DFT results

pristine Ir(111), surface Ir atom (bonded to 9 Ir, and to C and W of the adsorbate; 0.2 Å above the adsorbate-free surface's top heavy atom; one of 2 alike) beside the adsorbed product of the step W(CO)6 → W(CO)5* + CO*, surface coverage 0.98 nm⁻² by PBEsol ΔSCF on r2SCAN+rVV10 geometries (remark: its lab check passed, but had no case like this; the product may have lower forms) → Ir 4f7/2 BE (vs. EF, one-point calibration to experiment) 60.60 eV, iridium 4f7/2 core-electron binding energy shift (ΔCEBE) from the same level in the substrate -0.21 eV